tetragonal Ba3GeO5 (space group I4/mcm)
functional: r2SCAN+rVV10
computed E_gap: 3.63 eV